Simulation summary

Formula, Space group, System, Method, Remark, Result
SrBa3, Cmmm, -, DFT (r2SCAN), doubtful, mean Fermi speed 2.830 10⁵ m/s
InZnScLu, I4/mmm, +3% biaxial (110) strain at constant perpendicular cell length, PET-MAD-S 1.6 (machine-learned potential), -, softest optical mode frequency at q = 0 (negative if unstable) 63.59 cm⁻¹
Ga3AsSb2, P3m1, -, DFT (r2SCAN), -, a 4.233 Å; c-axis lattice parameter 10.37 Å; calculated density 5.445 g/cm3; average distance from each atom to its closest neighbor 2.553 Å
V2Ta2CN, Pm, -, optPBE-vdW, -, DOS within ~0.2 eV of EF 0.539 states/eV per atom; direction-averaged ωp 4.230 eV; ρ0λ averaged over transport directions 11.48 10⁻¹⁶ Ω m²